Relaxed structures from a DFT study of interstitial H near the interface of Al2O3 on As-terminated GaAs(001)

They can include metastable forms and reference structures, such as a clean host or a free molecule. Learned potentials proposed many of the starting structures, and made any amorphous part.

A periodic cell (Al56As56Ga48H5O78, charge +1), relaxed in r2SCAN:
243
Lattice="11.3358 0 0 0 11.3358 0 -0.0883 -0.3394 31.3893" pbc="T T T"
As 9.562 3.417 0.213
As 3.635 3.529 0.273
As 1.158 6.549 0.316
As 7.525 7.297 0.333
As 0.868 0.411 0.405
H 0.091 5.494 0.551
As 10.326 10.028 0.57
As 4.854 10.155 0.749
As 6.565 0.591 0.932
Ga 8.551 5.306 1.476
Ga 11.182 2.504 1.718
Ga 2.73 5.271 1.721
Ga 5.383 2.688 1.761
Ga 0.045 8.082 1.841
Ga 5.897 8.181 1.897
Ga 2.762 11.025 1.905
Ga 8.579 10.943 2.097
As 7.065 3.97 3.048
As 4.248 6.742 3.08
As 1.341 3.86 3.193
As 9.851 6.695 3.156
As 9.938 1.142 3.347
As 4.135 1.173 3.299
As 1.45 9.494 3.277
As 7.147 9.542 3.469
Ga 5.654 5.334 4.531
Ga 8.417 2.575 4.608
Ga 11.282 5.303 4.586
Ga 2.877 8.078 4.638
Ga 2.731 2.543 4.712
Ga 8.554 8.057 4.741
Ga 0.015 10.965 4.671
Ga 5.614 11.046 4.678
As 4.238 3.955 6.028
As 1.407 6.691 6.025
As 1.387 1.059 6.105
As 7.058 1.121 6.052
As 9.866 3.931 6.053
As 7.04 6.69 6.07
As 9.945 9.549 6.087
As 4.226 9.568 6.055
Ga 8.491 11 7.446
Ga 5.638 2.532 7.453
Ga 11.28 2.486 7.464
Ga 2.823 5.326 7.474
Ga 8.468 5.313 7.494
Ga 0.03 8.129 7.462
Ga 5.658 8.165 7.459
Ga 2.821 10.98 7.494
As 4.249 1.093 8.873
As 9.889 1.069 8.896
As 1.392 3.894 8.871
As 7.056 3.904 8.906
As 9.912 6.744 8.87
As 4.236 6.761 8.885
As 1.41 9.546 8.896
As 7.079 9.582 8.872
Ga 2.818 2.489 10.289
Ga 8.476 2.49 10.31
Ga -0.025 5.314 10.276
Ga 5.662 5.357 10.291
Ga 2.827 8.156 10.317
Ga 8.501 8.159 10.282
Ga -0.028 10.954 10.284
Ga 5.681 11.029 10.281
As 1.405 1.035 11.673
As 7.096 1.075 11.748
As 4.24 3.947 11.691
As 9.87 3.946 11.712
As 1.401 6.705 11.709
As 7.103 6.743 11.725
As 4.253 9.615 11.681
As 9.883 9.561 11.732
Ga 11.275 2.446 13.007
Ga 5.699 2.581 13.084
Ga 2.821 5.314 13.146
Ga 11.285 8.085 13.094
Ga 5.705 8.232 13.054
Ga 2.844 11.003 13.123
Ga 8.48 5.338 13.22
Ga 8.504 10.987 13.194
As 1.382 3.778 14.449
As 9.961 1.099 14.529
As 4.287 1.182 14.467
As 4.295 6.835 14.481
As 1.389 9.499 14.454
As 7.049 9.551 14.597
As 7.071 3.89 14.658
As 9.942 6.73 14.657
Ga 2.744 2.38 15.949
Ga 11.222 5.018 15.913
Ga 5.616 5.409 15.947
Ga 2.862 8.22 15.912
Ga 0.103 10.976 15.884
Ga 5.689 11.142 15.898
Ga 8.544 2.423 16.076
Ga 8.585 8.257 16.069
As 1.928 6.097 17.003
As 9.56 10.183 17.13
As 3.718 10.222 17.156
As 3.763 4.381 17.285
As 1.837 0.593 17.405
As 7.108 6.734 17.447
As 7.035 1.042 17.54
As 10.124 3.58 17.516
H 5.934 2.132 17.667
H 1.476 6.238 18.439
Al 8.675 5.199 18.573
Al 9.982 9.866 19.404
Al 4.207 10.291 19.511
Al 6.345 7.45 19.613
Al 4.317 4.633 19.699
O 9.697 6.11 19.673
O 10.833 8.342 19.924
O 5.039 8.76 19.999
O 5.266 0.308 20.121
O 8.104 4.36 20.135
O 4.98 6.257 20.078
O 8.356 10.168 20.108
O 2.162 7.51 20.171
O 2.534 10.317 20.167
Al 7.213 0.153 20.316
O 2.683 1.992 20.276
O 5.381 3.244 20.254
Al 1.431 0.568 20.43
Al 1.131 9.08 20.36
O 0.025 10.656 20.392
O 2.745 4.679 20.535
O 8.144 1.651 20.616
Al 4.39 1.799 20.631
O 0.199 1.959 20.636
Al 3.88 7.557 20.599
O 0.268 4.635 20.654
Al 1.467 5.921 20.718
O 7.667 7.758 20.736
Al 7.119 3.137 20.832
Al 1.464 3.278 20.915
Al 9.806 4.768 20.931
Al 9.527 7.43 20.879
Al 9.904 1.678 21.312
Al 7.81 9.223 21.847
O 9.606 3.292 22.078
O 9.654 6.083 22.148
O 9.544 8.89 22.115
O 1.01 9.032 22.136
O 7.152 10.906 22.13
O 1.765 0.6 22.278
O 3.745 7.724 22.342
O 4.388 1.692 22.391
Al 10.876 10.097 22.374
O 10.072 0.372 22.471
H 4.388 5.862 22.522
O 1.378 6.344 22.455
O 6.876 2.98 22.623
O 1.508 3.458 22.849
O 4.154 10.216 22.948
Al 3.379 0.341 23.023
O 4.881 5.198 22.999
Al 2.056 7.915 22.976
O 6.674 8.505 23.18
Al 4.927 8.757 23.245
Al 8.48 3.098 23.433
Al 1.374 1.812 23.542
Al 5.481 2.383 23.584
Al 1.323 5.073 23.686
Al 7.517 0.171 23.759
Al 9.497 5.964 23.872
O 8.592 1.549 24.188
O 11.171 10.304 24.163
O 6.013 0.859 24.422
O 8.477 4.537 24.406
Al 10.031 0.401 24.505
O 2.75 1.118 24.493
O -0.03 1.748 24.528
O 8.742 7.407 24.486
O 11.087 5.424 24.564
O 2.05 8.497 24.627
O 8.649 10.405 24.578
Al 4.628 5.196 24.732
O 2.67 5.616 24.688
O 4.939 3.395 24.875
Al 6.745 7.666 24.861
O 4.885 8.176 24.913
O 6.335 5.977 25.236
Al 9.11 8.891 25.385
Al 0.759 9.511 25.378
Al 3.457 8.958 25.795
Al 7.552 4.903 25.935
O 4.234 10.544 25.97
Al 5.598 0.291 26.07
Al 2.836 0.524 26.19
Al -0.025 1.981 26.298
Al 10.813 5.084 26.349
O 7.561 8.539 26.3
O 10.724 8.759 26.301
O 1.884 10.338 26.378
O 10.298 0.521 26.481
O 4.123 5.033 26.534
Al 2.656 5.991 26.471
Al 4.73 3.371 26.706
O 10.597 3.453 26.712
O 9.06 5.636 26.697
O 4.449 1.5 26.808
O 1.674 1.845 26.816
O 6.999 0.035 26.965
O 6.555 3.789 26.967
O 1.027 5.619 27.027
O 3.109 7.669 26.973
Al 7.712 8.381 28.028
Al 11.11 8.715 28.12
Al 10.3 0.368 28.265
O 3.771 3.142 28.399
Al 8.865 5.615 28.483
O 7.439 6.712 28.529
Al 1.64 2.344 28.562
O 9.406 8.615 28.635
Al 6.927 0.127 28.683
O 1.003 7.627 28.719
O 0.176 10.385 28.664
Al 4.416 1.398 28.753
O 11.128 1.845 28.761
Al 6.789 3.551 28.756
Al 2.925 7.708 28.774
O 8.454 3.983 28.941
O 5.109 -0.253 28.982
O 6.209 1.909 29.01
O 10.517 5.436 28.983
Al 0.991 5.734 28.96
O 2.873 5.884 29.026
O 8.792 0.029 29.127
O 2.625 0.897 29.062
O 1.078 3.879 29.234
O 4.82 7.778 29.301
O 7.105 9.531 29.254
Al 10.546 3.555 29.418
O 5.638 4.854 29.393
O 2.917 9.428 29.389
Al 3.877 4.479 29.608
Al 1.729 10.751 29.575
Al 4.735 9.538 29.747
Al 6.093 6.554 29.755
Al 8.806 9.746 29.969
H 6.856 0.41 30.863

A periodic cell (Al56As56Ga48H5O78, charge +1), relaxed in HSE06:
243
Lattice="11.3358 0 0 0 11.3358 0 -0.0883 -0.3394 31.3893" pbc="T T T"
As 9.613 3.451 0.035
As 3.634 3.511 0.245
As 1.121 6.502 0.267
As 7.555 7.326 0.288
As 0.874 0.403 0.381
H 0.058 5.449 0.529
As 10.35 10.033 0.555
As 4.869 10.159 0.738
As 6.572 0.581 0.913
Ga 8.59 5.292 1.377
Ga 11.175 2.534 1.613
Ga 5.397 2.687 1.735
Ga 2.728 5.267 1.682
Ga 0.054 8.07 1.798
Ga 5.914 8.178 1.867
Ga 2.77 11.025 1.882
Ga 8.593 10.945 2.077
As 7.092 3.98 2.989
As 4.255 6.74 3.038
As 1.337 3.853 3.146
As 9.854 6.683 3.108
As 1.456 9.486 3.241
As 4.146 1.174 3.271
As 9.958 1.17 3.287
As 7.158 9.542 3.443
Ga 5.672 5.332 4.488
Ga 11.291 5.302 4.55
Ga 8.43 2.581 4.567
Ga 2.89 8.076 4.609
Ga 0.022 10.977 4.624
Ga 2.733 2.547 4.678
Ga 8.569 8.049 4.709
Ga 5.624 11.047 4.653
As 7.073 1.126 6.022
As 9.875 3.932 6.026
As 4.251 3.957 5.993
As 1.416 6.689 5.996
As 7.05 6.687 6.041
As 4.236 9.567 6.032
As 1.394 1.058 6.077
As 9.957 9.554 6.051
Ga 5.648 2.533 7.428
Ga 11.288 2.487 7.442
Ga 0.043 8.134 7.435
Ga 5.669 8.163 7.439
Ga 8.502 11.001 7.422
Ga 2.836 5.326 7.45
Ga 8.478 5.313 7.474
Ga 2.829 10.981 7.474
As 4.26 1.094 8.855
As 9.898 1.069 8.881
As 1.403 3.893 8.853
As 7.066 3.903 8.891
As 9.925 6.747 8.851
As 4.247 6.759 8.87
As 1.419 9.547 8.882
As 7.091 9.583 8.855
Ga 2.828 2.489 10.279
Ga 8.486 2.49 10.302
Ga -0.013 5.315 10.264
Ga 5.671 5.355 10.284
Ga 2.837 8.155 10.308
Ga 8.514 8.16 10.27
Ga -0.018 10.956 10.277
Ga 5.691 11.029 10.27
As 1.415 1.037 11.672
As 7.105 1.073 11.746
As 4.25 3.943 11.69
As 9.881 3.947 11.71
As 1.412 6.703 11.706
As 7.118 6.74 11.718
As 4.263 9.616 11.678
As 9.891 9.563 11.729
Ga 11.285 2.448 13.014
Ga 5.721 8.231 13.048
Ga 5.707 2.576 13.09
Ga 2.832 5.313 13.15
Ga 11.292 8.084 13.093
Ga 2.853 11.004 13.127
Ga 8.49 5.336 13.224
Ga 8.513 10.988 13.2
As 9.973 1.097 14.545
As 4.295 1.176 14.481
As 1.391 3.781 14.466
As 4.316 6.832 14.477
As 1.398 9.497 14.458
As 7.059 9.549 14.605
As 7.082 3.884 14.669
As 9.948 6.733 14.667
Ga 11.224 5.023 15.93
Ga 2.877 8.209 15.903
Ga 0.11 10.964 15.901
Ga 5.692 11.129 15.916
Ga 2.753 2.377 15.965
Ga 5.629 5.408 15.957
Ga 8.553 2.419 16.098
Ga 8.594 8.263 16.086
As 1.952 6.099 16.999
As 3.712 10.212 17.173
As 9.549 10.204 17.153
As 3.764 4.394 17.294
As 1.855 0.575 17.419
As 10.128 3.587 17.54
As 7.113 6.736 17.465
As 7.035 1.034 17.561
H 5.933 2.12 17.688
H 1.569 6.327 18.437
Al 8.672 5.2 18.596
Al 9.975 9.847 19.429
Al 4.181 10.249 19.541
Al 6.327 7.44 19.631
Al 4.3 4.617 19.725
O 9.68 6.105 19.713
O 10.826 8.328 19.952
O 5.007 8.718 20.032
O 5.25 0.277 20.132
O 4.99 6.226 20.106
O 8.337 10.141 20.117
O 8.091 4.351 20.151
O 2.158 7.473 20.233
O 2.507 10.3 20.196
Al 7.203 0.134 20.309
O 2.668 1.965 20.298
O 5.37 3.217 20.253
Al 1.121 9.056 20.409
O 0.006 10.641 20.433
Al 1.413 0.551 20.458
O 2.723 4.648 20.548
O 8.143 1.628 20.618
Al 4.377 1.772 20.633
O 0.186 1.946 20.633
O 0.257 4.623 20.684
Al 3.883 7.493 20.688
Al 7.116 3.104 20.811
Al 1.464 5.894 20.783
O 7.649 7.74 20.765
Al 1.449 3.257 20.935
Al 9.517 7.422 20.919
Al 9.797 4.764 20.955
Al 9.9 1.668 21.317
Al 7.796 9.219 21.852
O 9.593 3.279 22.077
O 9.528 8.898 22.132
O 7.154 10.904 22.135
O 9.65 6.069 22.189
O 0.981 9.02 22.179
O 1.725 0.61 22.31
O 4.372 1.693 22.393
O 3.708 7.798 22.388
Al 10.862 10.109 22.397
O 10.076 0.393 22.504
O 1.338 6.334 22.507
O 6.858 2.986 22.609
H 5.711 5.498 22.661
O 1.476 3.446 22.875
O 4.825 5.279 22.94
Al 3.346 0.364 23.035
Al 2.037 7.904 23.009
O 4.168 10.27 23.003
O 6.65 8.508 23.185
Al 4.903 8.791 23.273
Al 8.464 3.087 23.418
Al 1.327 1.813 23.591
Al 5.473 2.367 23.58
Al 1.297 5.053 23.724
Al 7.526 0.171 23.759
Al 9.502 5.943 23.92
O 8.581 1.557 24.198
O 11.17 10.336 24.188
O 6.025 0.867 24.427
O 8.443 4.523 24.387
Al 10.027 0.427 24.55
O 2.727 1.131 24.505
O 8.748 7.408 24.487
O -0.057 1.809 24.622
O 11.067 5.356 24.641
O 8.653 10.415 24.589
Al 4.597 5.199 24.682
O 2.687 5.598 24.667
O 2.035 8.495 24.657
O 4.902 3.398 24.842
Al 6.725 7.694 24.865
O 4.889 8.225 24.943
O 6.314 5.988 25.165
Al 9.113 8.892 25.375
Al 0.754 9.523 25.391
Al 3.446 8.99 25.811
Al 7.508 4.908 25.896
O 4.228 10.572 25.997
Al 5.603 0.304 26.073
Al 2.839 0.538 26.194
O 7.563 8.55 26.288
O 10.721 8.757 26.303
Al -0.032 1.982 26.419
Al 2.682 6.012 26.445
O 1.89 10.347 26.379
O 10.279 0.52 26.505
O 4.137 5.047 26.508
Al 10.802 5.103 26.47
O 9.009 5.622 26.643
Al 4.716 3.382 26.676
O 4.464 1.523 26.801
O 1.702 1.873 26.808
O 6.528 3.795 26.933
O 7.001 0.039 26.966
O 10.602 3.465 26.973
O 1.076 5.62 26.999
O 3.125 7.679 26.972
Al 7.707 8.403 28.013
Al 11.108 8.687 28.122
Al 10.317 0.312 28.281
O 3.748 3.145 28.39
Al 8.828 5.648 28.432
O 7.413 6.734 28.487
Al 1.732 2.36 28.555
O 9.4 8.601 28.63
Al 6.939 0.127 28.681
Al 4.44 1.401 28.741
O 11.208 1.767 28.701
Al 6.774 3.567 28.722
O 1.021 7.622 28.708
O 0.188 10.344 28.662
O 10.527 5.483 28.762
Al 2.939 7.711 28.767
O 8.431 4.021 28.878
Al 1.017 5.739 28.939
O 5.129 -0.244 28.982
O 2.66 0.883 29.042
O 6.217 1.924 28.992
O 2.891 5.893 29.037
O 8.802 0.007 29.133
Al 10.559 3.536 29.094
O 1.075 3.884 29.152
O 7.105 9.535 29.244
O 4.822 7.79 29.293
O 5.637 4.865 29.376
O 2.929 9.43 29.38
Al 3.884 4.484 29.603
Al 1.742 10.75 29.555
Al 6.091 6.569 29.735
Al 4.742 9.547 29.739
Al 8.798 9.72 29.978
H 6.859 0.412 30.845

A periodic cell (Al56As56Ga48H5O78, charge +1), relaxed in HSE06:
243
Lattice="11.3358 0 0 0 11.3358 0 -0.0883 -0.3394 31.3893" pbc="T T T"
As 9.56 3.418 0.193
As 3.626 3.521 0.261
As 1.142 6.523 0.297
As 7.54 7.322 0.317
As 0.862 0.408 0.401
H 0.077 5.471 0.558
As 10.336 10.04 0.563
As 4.861 10.162 0.748
As 6.563 0.587 0.926
Ga 8.559 5.319 1.453
Ga 11.187 2.519 1.703
Ga 5.387 2.695 1.746
Ga 2.736 5.274 1.706
Ga 0.048 8.081 1.817
Ga 5.903 8.181 1.887
Ga 2.763 11.028 1.897
Ga 8.583 10.947 2.088
As 7.073 3.977 3.029
As 4.251 6.745 3.067
As 9.855 6.699 3.141
As 1.348 3.865 3.182
As 9.946 1.149 3.334
As 4.141 1.177 3.284
As 1.45 9.493 3.261
As 7.149 9.546 3.459
Ga 5.66 5.336 4.519
Ga 8.421 2.58 4.595
Ga 11.286 5.307 4.576
Ga 2.882 8.081 4.628
Ga 2.736 2.545 4.704
Ga 8.559 8.06 4.732
Ga 0.018 10.968 4.658
Ga 5.617 11.051 4.667
As 7.063 1.125 6.043
As 9.87 3.935 6.045
As 4.244 3.958 6.02
As 1.411 6.694 6.017
As 4.23 9.572 6.047
As 1.391 1.06 6.097
As 7.044 6.692 6.061
As 9.95 9.553 6.08
Ga 5.643 2.535 7.448
Ga 8.495 11.005 7.44
Ga 11.284 2.49 7.458
Ga 2.828 5.329 7.469
Ga 8.473 5.317 7.489
Ga 0.036 8.133 7.456
Ga 5.663 8.169 7.453
Ga 2.826 10.983 7.49
As 4.254 1.097 8.87
As 9.893 1.073 8.895
As 1.397 3.896 8.868
As 7.061 3.906 8.904
As 9.919 6.748 8.867
As 4.241 6.765 8.882
As 1.414 9.55 8.895
As 7.083 9.586 8.87
Ga 2.823 2.493 10.289
Ga 8.482 2.494 10.312
Ga -0.019 5.318 10.276
Ga 5.667 5.361 10.291
Ga 2.832 8.159 10.318
Ga 8.508 8.163 10.28
Ga -0.023 10.959 10.286
Ga 5.686 11.033 10.281
As 1.411 1.039 11.678
As 4.245 3.95 11.695
As 9.875 3.952 11.717
As 1.407 6.708 11.713
As 7.112 6.744 11.726
As 4.256 9.62 11.685
As 9.887 9.566 11.736
As 7.101 1.077 11.753
Ga 11.28 2.451 13.014
Ga 5.704 2.584 13.089
Ga 11.287 8.088 13.097
Ga 5.714 8.236 13.053
Ga 2.848 11.008 13.132
Ga 2.828 5.318 13.152
Ga 8.485 5.341 13.228
Ga 8.509 10.99 13.203
As 9.968 1.102 14.541
As 4.292 1.184 14.477
As 1.387 3.784 14.461
As 4.308 6.838 14.481
As 1.392 9.501 14.462
As 7.054 9.552 14.606
As 7.079 3.888 14.668
As 9.945 6.736 14.668
Ga 11.22 5.021 15.923
Ga 2.87 8.216 15.906
Ga 0.102 10.972 15.898
Ga 5.695 11.143 15.908
Ga 2.749 2.381 15.958
Ga 5.626 5.412 15.951
Ga 8.55 2.421 16.093
Ga 8.59 8.264 16.084
As 1.948 6.095 16.994
As 9.533 10.217 17.139
As 3.708 10.23 17.154
As 3.763 4.394 17.284
As 1.848 0.585 17.412
As 10.132 3.582 17.533
As 7.113 6.731 17.458
As 7.034 1.043 17.556
H 5.934 2.134 17.681
H 1.538 6.289 18.432
Al 8.675 5.195 18.584
Al 9.969 9.866 19.412
Al 4.192 10.288 19.511
Al 6.331 7.447 19.619
Al 4.308 4.629 19.706
O 9.689 6.107 19.688
O 10.817 8.344 19.924
O 5.02 8.753 19.989
O 5.254 0.303 20.124
O 8.102 4.354 20.142
O 4.965 6.256 20.081
O 8.343 10.164 20.113
O 2.144 7.496 20.187
O 2.519 10.305 20.168
Al 7.207 0.152 20.315
O 2.676 1.985 20.287
O 5.375 3.24 20.258
Al 1.425 0.561 20.441
Al 1.115 9.074 20.369
O 0.017 10.65 20.404
O 2.734 4.667 20.537
O 8.14 1.647 20.622
Al 4.384 1.795 20.636
O 0.193 1.951 20.644
Al 3.865 7.555 20.6
O 0.263 4.631 20.669
Al 1.466 5.907 20.745
O 7.652 7.759 20.74
Al 7.116 3.132 20.835
Al 1.456 3.269 20.926
Al 9.799 4.768 20.941
Al 9.513 7.429 20.887
Al 9.898 1.675 21.321
Al 7.802 9.224 21.846
O 9.596 3.289 22.081
O 9.533 8.889 22.114
O 0.996 9.021 22.141
O 7.148 10.904 22.131
O 9.645 6.082 22.158
O 1.764 0.598 22.283
O 3.743 7.725 22.342
O 4.388 1.686 22.395
Al 10.865 10.092 22.373
O 10.067 0.368 22.477
O 1.379 6.338 22.473
O 6.87 2.975 22.624
H 4.416 5.912 22.553
O 1.499 3.453 22.858
Al 3.376 0.341 23.027
O 4.868 5.21 23.011
Al 2.054 7.913 22.975
O 4.138 10.211 22.953
O 6.666 8.509 23.185
Al 4.921 8.761 23.253
Al 8.471 3.096 23.433
Al 1.37 1.807 23.545
Al 5.481 2.375 23.588
Al 1.318 5.067 23.701
Al 7.521 0.171 23.756
Al 9.491 5.957 23.882
O 8.592 1.548 24.184
O 11.162 10.296 24.161
O 6.017 0.855 24.422
O 8.465 4.532 24.407
Al 10.03 0.398 24.505
O 2.746 1.117 24.492
O -0.03 1.739 24.533
O 8.741 7.405 24.49
O 11.078 5.41 24.573
O 2.045 8.492 24.623
O 8.649 10.407 24.579
Al 4.623 5.189 24.738
O 2.663 5.603 24.7
O 4.942 3.391 24.873
Al 6.741 7.669 24.864
O 4.883 8.185 24.917
O 6.332 5.983 25.24
Al 9.11 8.891 25.381
Al 0.756 9.506 25.372
Al 3.446 8.964 25.793
Al 7.543 4.904 25.934
O 4.23 10.547 25.967
Al 5.594 0.29 26.068
Al 2.836 0.517 26.184
Al -0.022 1.971 26.301
O 7.567 8.539 26.298
O 10.723 8.76 26.298
Al 10.811 5.073 26.361
O 1.891 10.325 26.364
O 10.299 0.519 26.484
O 4.121 5.027 26.531
Al 2.656 5.988 26.477
Al 4.732 3.368 26.705
O 10.615 3.443 26.729
O 9.056 5.617 26.694
O 4.447 1.498 26.802
O 1.675 1.827 26.818
O 6.99 0.033 26.962
O 6.548 3.791 26.965
O 1.025 5.62 27.025
O 3.107 7.669 26.969
Al 7.721 8.38 28.025
Al 11.112 8.716 28.116
Al 10.303 0.364 28.266
O 3.786 3.14 28.391
Al 8.858 5.6 28.479
O 7.444 6.713 28.524
Al 1.638 2.33 28.56
O 9.411 8.616 28.633
Al 6.925 0.121 28.677
Al 4.42 1.396 28.745
O 1.001 7.625 28.715
O 0.179 10.383 28.66
O 11.138 1.834 28.764
Al 6.772 3.553 28.753
Al 2.922 7.708 28.766
O 8.429 3.987 28.949
O 5.109 -0.256 28.982
O 6.207 1.906 29.004
O 10.517 5.418 28.961
Al 0.991 5.731 28.951
O 2.871 5.885 29.015
O 8.793 0.027 29.121
O 2.63 0.896 29.064
O 1.09 3.872 29.223
O 7.114 9.532 29.244
O 4.815 7.782 29.301
Al 10.569 3.551 29.409
O 5.631 4.862 29.397
O 2.912 9.426 29.389
Al 3.873 4.478 29.598
Al 1.73 10.751 29.574
Al 6.094 6.561 29.748
Al 4.726 9.539 29.747
Al 8.808 9.746 29.961
H 6.853 0.409 30.858

A periodic cell (Al56As56Ga48H5O78, charge -1), relaxed in HSE06:
243
Lattice="11.3358 0 0 0 11.3358 0 -0.0883 -0.3394 31.3893" pbc="T T T"
As 9.607 3.489 0.023
As 3.595 3.535 0.273
As 1.079 6.524 0.257
As 7.528 7.337 0.303
As 0.841 0.401 0.386
H 0.019 5.47 0.535
As 10.31 10.038 0.562
As 4.839 10.159 0.754
As 6.536 0.588 0.924
Ga 8.565 5.305 1.37
Ga 11.146 2.547 1.603
Ga 5.36 2.697 1.741
Ga 2.683 5.295 1.684
Ga 0.02 8.077 1.8
Ga 5.888 8.18 1.876
Ga 2.735 11.031 1.886
Ga 8.557 10.954 2.079
As 7.063 3.99 2.988
As 4.22 6.754 3.048
As 1.303 3.867 3.149
As 9.822 6.693 3.116
As 1.423 9.494 3.248
As 4.113 1.18 3.276
As 9.928 1.182 3.283
As 7.129 9.55 3.451
Ga 5.641 5.341 4.488
Ga 8.401 2.593 4.564
Ga 11.259 5.313 4.553
Ga 2.859 8.09 4.617
Ga -0.008 10.991 4.624
Ga 2.702 2.562 4.677
Ga 8.541 8.059 4.715
Ga 5.595 11.057 4.655
As 7.045 1.139 6.019
As 9.845 3.943 6.026
As 4.22 3.969 5.994
As 1.386 6.7 5.998
As 7.019 6.697 6.043
As 4.207 9.581 6.035
As 1.365 1.073 6.076
As 9.93 9.568 6.052
Ga 5.62 2.545 7.428
Ga 11.261 2.502 7.445
Ga 0.016 8.147 7.438
Ga 5.641 8.176 7.443
Ga 8.474 11.015 7.422
Ga 2.807 5.34 7.455
Ga 8.45 5.325 7.476
Ga 2.803 10.997 7.477
As 9.898 6.76 8.846
As 4.235 1.108 8.853
As 9.871 1.084 8.876
As 1.375 3.908 8.854
As 7.036 3.916 8.885
As 4.217 6.775 8.869
As 1.395 9.561 8.877
As 7.065 9.597 8.851
Ga 2.807 2.507 10.282
Ga 8.456 2.503 10.301
Ga 11.295 5.332 10.272
Ga 5.644 5.371 10.283
Ga 2.811 8.174 10.316
Ga 8.489 8.174 10.271
Ga 5.668 11.042 10.275
Ga 11.294 10.971 10.274
As 1.39 1.052 11.656
As 7.087 1.082 11.742
As 4.23 3.962 11.682
As 9.839 3.967 11.699
As 1.386 6.723 11.704
As 7.087 6.761 11.707
As 4.241 9.631 11.678
As 9.872 9.576 11.718
Ga 11.255 2.468 12.996
Ga 5.689 2.59 13.088
Ga 11.267 8.107 13.105
Ga 5.696 8.244 13.063
Ga 2.833 11.031 13.127
Ga 2.813 5.334 13.153
Ga 8.448 5.358 13.228
Ga 8.499 10.993 13.205
As 1.367 3.789 14.413
As 9.964 1.105 14.526
As 4.257 1.214 14.463
As 4.307 6.838 14.482
As 1.39 9.517 14.451
As 7.046 9.56 14.61
As 7.04 3.915 14.663
As 9.905 6.757 14.655
Ga 5.674 -0.165 15.884
Ga 11.233 5.06 15.879
Ga 2.853 8.209 15.905
Ga 0.124 10.995 15.907
Ga 2.801 2.518 15.978
Ga 5.502 5.338 16.015
Ga 8.537 2.446 16.058
Ga 8.55 8.254 16.135
As 1.932 6.098 16.964
As 3.722 10.237 17.147
As 9.566 10.205 17.145
As 1.882 0.628 17.388
As 3.692 4.386 17.412
As 7.033 1.071 17.514
As 10.16 3.587 17.461
As 7.083 6.687 17.498
H 5.937 2.162 17.645
H 1.47 6.372 18.374
Al 8.744 5.198 18.567
Al 10.068 9.865 19.416
Al 4.287 10.267 19.509
O 9.788 6.099 19.653
Al 6.429 7.381 19.729
O 10.94 8.342 19.903
O 5.096 8.717 19.994
O 5.363 0.285 20.123
O 8.226 4.331 20.105
O 8.427 10.116 20.106
O 2.273 7.464 20.229
O 2.615 10.293 20.164
O 2.786 1.969 20.29
Al 7.311 0.106 20.35
O 5.509 3.252 20.382
Al 1.229 9.062 20.38
O 0.118 10.644 20.406
Al 1.535 0.56 20.456
O 8.324 1.569 20.502
O 5.168 6.251 20.466
Al 4.501 1.798 20.645
O 0.314 1.949 20.638
O 0.418 4.614 20.613
Al 7.295 3.036 20.738
Al 3.979 7.545 20.709
O 2.91 4.664 20.85
Al 1.612 5.884 20.811
O 7.79 7.728 20.78
Al 9.934 4.754 20.916
Al 9.651 7.425 20.863
Al 1.589 3.249 20.968
Al 4.667 4.682 21.174
Al 10.021 1.674 21.307
Al 7.912 9.2 21.881
O 9.682 3.273 22.037
O 9.872 6.109 22.112
O 9.655 8.899 22.106
O 7.257 10.888 22.137
O 1.101 9.029 22.153
O 1.863 0.604 22.297
O 4.471 1.739 22.409
O 3.803 7.732 22.438
Al 10.98 10.102 22.373
O 10.216 0.383 22.478
O 7.018 2.805 22.464
O 1.386 6.356 22.514
O 1.521 3.429 22.907
O 4.959 4.54 22.886
O 4.233 10.249 22.948
Al 2.115 7.904 23.021
Al 3.506 0.404 23.063
O 6.721 8.477 23.171
Al 4.989 8.798 23.288
Al 8.48 3.102 23.413
Al 1.408 1.773 23.578
Al 5.553 2.67 23.556
Al 1.351 5.05 23.709
Al 7.54 0.242 23.758
Al 9.64 6.011 23.834
O 8.705 1.541 24.149
O 8.617 4.648 24.158
O 11.227 10.297 24.18
O 6.042 0.917 24.405
O 8.824 7.431 24.436
Al 10.084 0.401 24.476
O 2.758 1.07 24.525
O 0.021 1.757 24.604
Al 4.584 5.042 24.613
O 11.162 5.4 24.641
O 2.781 5.635 24.591
O 8.682 10.426 24.561
O 2.096 8.497 24.668
H 6.994 3.223 24.753
Al 6.791 7.587 24.823
O 4.614 3.266 24.941
O 4.964 8.213 24.949
O 6.282 5.872 24.997
Al 9.138 8.907 25.341
Al 0.805 9.517 25.406
Al 7.451 4.62 25.609
Al 3.522 8.971 25.807
Al 5.619 0.346 26.024
O 4.264 10.565 25.962
Al 2.87 0.512 26.207
O 7.606 8.485 26.262
O 10.748 8.753 26.294
Al 0.009 1.941 26.372
Al 10.794 5.077 26.447
Al 2.722 6.03 26.379
O 1.918 10.329 26.431
O 10.319 0.494 26.504
O 4.136 5.059 26.528
O 8.92 5.436 26.503
Al 4.652 3.37 26.718
O 1.717 1.833 26.842
O 4.448 1.471 26.876
O 10.649 3.419 26.949
O 1.124 5.591 26.944
O 6.984 0.027 26.963
O 6.437 3.784 26.987
O 3.153 7.677 26.976
Al 7.726 8.374 27.989
Al 11.112 8.679 28.099
Al 10.321 0.307 28.272
Al 8.759 5.547 28.252
O 3.709 3.127 28.435
O 7.431 6.709 28.486
Al 1.722 2.35 28.576
O 10.493 5.485 28.56
O 9.411 8.604 28.615
Al 6.923 0.102 28.67
Al 6.754 3.531 28.714
O 1.017 7.597 28.675
O 0.18 10.328 28.682
Al 4.43 1.365 28.757
O 11.197 1.751 28.752
O 8.44 3.947 28.85
Al 1.007 5.717 28.843
Al 2.933 7.687 28.765
O 5.121 -0.28 29.014
O 6.202 1.889 29.04
Al 10.526 3.512 29.012
O 8.797 0.005 29.124
O 2.649 0.875 29.106
O 1.033 3.889 29.133
O 2.873 5.886 29.082
O 7.117 9.508 29.225
O 4.822 7.769 29.306
O 5.64 4.844 29.428
O 2.911 9.4 29.407
Al 3.879 4.484 29.62
Al 1.731 10.733 29.562
Al 6.105 6.552 29.725
Al 4.722 9.518 29.755
Al 8.804 9.716 29.945
H 6.833 0.405 30.861
